Calculated properties

formula	case	theory	remark	result
bare Co(0001) surface	butylphosphonic acid adsorbed, 1.47 nm² supercell	transition-state theory on r²SCAN+rVV10	-	Arrhenius activation energy for molecular desorption (250 °C) 1.71 eV; log10 of the pre-exponential factor for molecular desorption in s⁻¹ at 250 °C 19.2; log10 of the molecular desorption rate constant in s⁻¹ at 150 °C -1.2; log10 of the molecular desorption rate constant in s⁻¹ at 250 °C 2.7; log10 of the molecular desorption rate constant in s⁻¹ at 350 °C 5.3; log10 of the molecular desorption rate constant in s⁻¹ at 450 °C 7.2
amorphous Si3N4 with 4.3 NH2 and 4.3 NH per nm²	TiCl4 adsorbed on a full inhibitor layer of acetylacetone (enol) (bound by Hacac + NH2* → C5H7O2* + NH3; 3.4 per nm²), 1.16 nm² cell	transition-state theory on optB88-vdW//r²SCAN+rVV10	not checked against measurements; one patch of a glass that a learned potential made; the slab has a lower form; with estimated vibrations	Arrhenius activation energy for molecular desorption (250 °C) 0.98 eV; log10 of the molecular desorption rate constant in s⁻¹ at 150 °C 5.4; log10 of the molecular desorption rate constant in s⁻¹ at 250 °C 7.6; log10 of the molecular desorption rate constant in s⁻¹ at 350 °C 9.1
amorphous SiO2 with 4.1 OH per nm²	RuO4 adsorbed on a full inhibitor layer of 1,3-dimethylimidazol-2-ylidene (bound by IMe + H* → C5H9N2*; 0.7 per nm²), 1.45 nm² cell	transition-state theory on HSE06-D3(BJ)//r²SCAN+rVV10	not checked against measurements; one patch of a glass that a learned potential made; the slab has a lower form; with estimated vibrations	Arrhenius activation energy for molecular desorption (250 °C) 0.51 eV; log10 of the molecular desorption rate constant in s⁻¹ at 150 °C 9.3; log10 of the molecular desorption rate constant in s⁻¹ at 250 °C 10.5; log10 of the molecular desorption rate constant in s⁻¹ at 350 °C 11.3
bare Ru(0001) surface	MoCl5 adsorbed on a full inhibitor layer of butanal (bound by butanal → C4H7O* + ½ H2; 3.8 per nm²), less one molecule per cell,, 1.57 nm² supercell	transition-state theory on rev-vdW-DF2//r²SCAN+rVV10	not checked against measurements; the inhibitors move aside, over an unknown barrier; with estimated vibrations	Arrhenius activation energy for molecular desorption (400 °C) 3.55 eV; log10 of the molecular desorption rate constant in s⁻¹ at 250 °C -15.6; log10 of the molecular desorption rate constant in s⁻¹ at 400 °C -8.0; log10 of the molecular desorption rate constant in s⁻¹ at 550 °C -3.1
amorphous TiO2 with 4.1 OH per nm²	MoO2Cl2 adsorbed, 1.46 nm² cell	transition-state theory on HSE06-D3(BJ)//r²SCAN+rVV10	not checked against measurements; one patch of a glass that a learned potential made	Arrhenius activation energy for molecular desorption (250 °C) 1.30 eV; log10 of the molecular desorption rate constant in s⁻¹ at 150 °C 3.0; log10 of the molecular desorption rate constant in s⁻¹ at 250 °C 5.9; log10 of the molecular desorption rate constant in s⁻¹ at 350 °C 7.9; log10 of the molecular desorption rate constant in s⁻¹ at 450 °C 9.4
amorphous Al₂O₃ with 7.2 OH/nm²	MoO2Cl2 adsorbed on a full inhibitor layer of methanethiol (bound by MeSH + OH* → CH3S* + H2O; 4.5 per nm²), 1.11 nm² supercell	transition-state theory on HSE06-D3(BJ)//r²SCAN+rVV10	not checked against measurements; one patch of a glass that a learned potential made; the slab has a lower form; with estimated vibrations	Arrhenius activation energy for molecular desorption (400 °C) 1.25 eV; log10 of the molecular desorption rate constant in s⁻¹ at 250 °C 5.2; log10 of the molecular desorption rate constant in s⁻¹ at 400 °C 7.9; log10 of the molecular desorption rate constant in s⁻¹ at 550 °C 9.6
bare Cu(111) surface	(cyclopentadienyl)tris(dimethylamido)hafnium adsorbed on a full inhibitor layer of 3-hexyne (bound by hexyne → C6H9* + ½ H2; 2.7 per nm²), less one molecule per cell,, 1.48 nm² supercell	transition-state theory on r²SCAN+rVV10	not checked against measurements; with estimated vibrations	Arrhenius activation energy for molecular desorption (250 °C) 0.88 eV; log10 of the pre-exponential factor for molecular desorption in s⁻¹ at 250 °C 19.1; log10 of the molecular desorption rate constant in s⁻¹ at 150 °C 8.6; log10 of the molecular desorption rate constant in s⁻¹ at 250 °C 10.6; log10 of the molecular desorption rate constant in s⁻¹ at 350 °C 11.9
bare Pt(111)	MoOCl4 adsorbed, 1.07 nm² cell	transition-state theory on rev-vdW-DF2//r²SCAN+rVV10	this method missed its lab check on desorption; its electronic state is in doubt	Arrhenius activation energy for molecular desorption (250 °C) 1.69 eV; log10 of the molecular desorption rate constant in s⁻¹ at 150 °C -3.0; log10 of the molecular desorption rate constant in s⁻¹ at 250 °C 0.9; log10 of the molecular desorption rate constant in s⁻¹ at 350 °C 3.5; log10 of the molecular desorption rate constant in s⁻¹ at 450 °C 5.3
pristine Ge(100) with tilted dimers in a p(2×2) arrangement	SiH4 adsorbed, 1.28 nm² supercell	transition-state theory on r²SCAN+rVV10	-	Arrhenius activation energy for molecular desorption (250 °C) 0.28 eV; log10 of the pre-exponential factor for molecular desorption in s⁻¹ at 250 °C 14.4; log10 of the molecular desorption rate constant in s⁻¹ at 150 °C 11.0; log10 of the molecular desorption rate constant in s⁻¹ at 250 °C 11.7; log10 of the molecular desorption rate constant in s⁻¹ at 350 °C 12.1; log10 of the molecular desorption rate constant in s⁻¹ at 450 °C 12.4
a-MoO₃ with 4.1 OH/nm² (Mo native oxide model)	(benzene)(1,3-cyclohexadiene)ruthenium adsorbed, 1.46 nm² supercell	transition-state theory on HSE06-D3(BJ)//r²SCAN+rVV10	not checked against measurements; one patch of a glass that a learned potential made	Arrhenius activation energy for molecular desorption (250 °C) 1.47 eV; log10 of the molecular desorption rate constant in s⁻¹ at 150 °C 0.8; log10 of the molecular desorption rate constant in s⁻¹ at 250 °C 4.2; log10 of the molecular desorption rate constant in s⁻¹ at 350 °C 6.4; log10 of the molecular desorption rate constant in s⁻¹ at 450 °C 8.0
bare W(110)	tetrakis(dimethylamido)hafnium adsorbed, 1.13 nm² cell	transition-state theory on r²SCAN+rVV10	-	Arrhenius activation energy for molecular desorption (250 °C) 3.99 eV; log10 of the pre-exponential factor for molecular desorption in s⁻¹ at 250 °C 23.8; log10 of the molecular desorption rate constant in s⁻¹ at 150 °C -23.7; log10 of the molecular desorption rate constant in s⁻¹ at 250 °C -14.6; log10 of the molecular desorption rate constant in s⁻¹ at 350 °C -8.5; log10 of the molecular desorption rate constant in s⁻¹ at 450 °C -4.1
amorphous Ta2O5 with 4.7 OH per nm²	Hf(NO3)4 adsorbed, 1.27 nm² cell	transition-state theory on ωB97M-V//r²SCAN+rVV10	not checked against measurements; one patch of a glass that a learned potential made; the slab has a lower form	Arrhenius activation energy for molecular desorption (250 °C) 2.49 eV; log10 of the molecular desorption rate constant in s⁻¹ at 150 °C -9.2; log10 of the molecular desorption rate constant in s⁻¹ at 250 °C -3.5; log10 of the molecular desorption rate constant in s⁻¹ at 350 °C 0.3; log10 of the molecular desorption rate constant in s⁻¹ at 450 °C 3.1